Computed values

compound, space group, system, method, remark, result, measured
C₆HfSi₄Zr, #8, -1% biaxial strain in the (001) plane, DFT (r2SCAN), -, conduction-band effective mass 0.33 m_e, -
SrMg6Al2, P4/mmm, "+1.5% biaxial strain in the (001) plane, other dimensions held", PET-OMAD-S (machine-learned potential), -, strain energy 2.440 meV/atom; direction-averaged in-plane stress σ_ip (positive for tension) 1.068 GPa, -
ordered ReSi₀.₅Ge₀.₅, #4, -, AM05, doubtful: it includes the strain energy of another functional's geometry, formation energy from the elements -0.15 eV/atom, -
AlLuO₃, #160, -, rSCAN, -, absorption edge at α = 10 μm⁻¹ 5.896 eV; reflectance at 589 nm 12.00 %; refractive index n (λ = 589 nm) 2.060; extinction coefficient k at 589 nm 0.000; refractive index n (λ = 193 nm) 2.979; extinction coefficient k at 193 nm 0.695, "AlLuO3 (Pnma): refractive index 1.94 (single crystal, at 365 nm, Ce-activated)"